DFT results

crystal, case, theory, remark, absolute difference in E_vac between the top and bottom surfaces [eV]
free-standing (101) slab of tetragonal (P42/nmc) HfO2 with 3 cation layers, "indexed on a 3.6 × 3.6 × 5.2 Å cell, with 4 H2O taken up on each face per 45 Å² cell", LDA on r2SCAN+rVV10 geometries, not checked against measurements; it may have no barrier to the lower form; sensitive to the arrangement of H; only metastable, 0.00
free-standing (100) slab of tetragonal (P42/nmc) ZrO2 with 8 cation layers, "indexed on a 3.6 × 3.6 × 5.2 Å cell, with 1 × (O replaced by NH) on each face per 37 Å² cell", HSE06 on r2SCAN+rVV10 geometries, not checked against measurements; it may have no barrier to the lower form; sensitive to the arrangement of H; only metastable, 0.00